Simulation summary

According to PET-OMat-S (machine-learned potential), Ga5Al3Sb4As4 (No. 38) (uniaxial strain ∥ [100]: -3%) has a lowest q = 0 optical phonon frequency ν_opt (minus sign if imaginary) of 48.53 cm-1.
At the r2SCAN meta-GGA level, Hf2Mn3Ga (No. 166) (biaxially strained by -0.5% in the (0001) plane) shows a lowest q = 0 optical phonon frequency ν_opt (minus sign if imaginary) of 115.9 cm-1.